Computed values

intermetallic MnFeNi₆ (space group Fm-3m), manganese-site titanium, 1 out of 4 by PBEsol → electronic density of states near the Fermi level (within about 0.4 eV) 0.868 states/eV per atom, spin polarisation in the vicinity of the Fermi level -23.77 %, net magnetic moment of the simulation cell (spin only) 32.47 μB, maximum site-projected spin moment 3.150 μB
ZrPtSi₂ (zirconium platinum silicide) (space group Pmc2₁) by PBEsol → electronic density of states near the Fermi level (within about 0.4 eV) 0.468 states/eV per atom
Sn₂Si₄C₅Ge (space group P3m1), neutral carbon vacancy (site 2 of 5), supercell of 36 atoms by LDA → electronic density of states near the Fermi level (within about 0.4 eV) 0.151 states/eV per atom
NbW3S2Se6 (space group P3m1), neutral Se vacancy (site 5 of 6), 36-atom cell by rev-vdW-DF2 → electronic density of states near the Fermi level (within about 0.4 eV) 0.280 states/eV per atom
titanium monosilicide (space group Cmmm), neutral titanium vacancy, supercell of 32 atoms by PBEsol → electronic density of states near the Fermi level (within about 0.4 eV) 0.643 states/eV per atom
rutile iridium oxide by PBE → electronic density of states near the Fermi level (within about 0.4 eV) 0.494 states/eV per atom
TiVGe₄ (titanium vanadium germanide) (space group F222) by PBE → electronic density of states near the Fermi level (within about 0.4 eV) 0.477 states/eV per atom
HfTiGeSi3 (space group C2) by PBEsol → electronic density of states near the Fermi level (within about 0.4 eV) 0.346 states/eV per atom
Zr4PtPd3SiGe3 (space group Pm) by PBE → electronic density of states near the Fermi level (within about 0.4 eV) 0.324 states/eV per atom, excess enthalpy over a mechanical mixture of Pm Zr₄PtPd₃Si₄ and Pm Zr₄PtPd₃Ge₄ -0.287 meV atom⁻¹
C15b Laves phase MgCu₄Sn, neutral tin on the copper site, supercell of 24 atoms by PBEsol → electronic density of states near the Fermi level (within about 0.4 eV) 0.234 states/eV per atom
cubic Laves phase HfZn₂, neutral zinc vacancy, supercell of 24 atoms by PBE (remark: doubtful: the average over energy may be far from the value at the Fermi level itself, and can even change the other way) → electronic density of states near the Fermi level (within about 0.4 eV) 0.967 states/eV per atom
TaNb₃O₈ (tantalum niobium oxide) (space group C2/m) by PBE → electronic density of states near the Fermi level (within about 0.4 eV) 0.469 states/eV per atom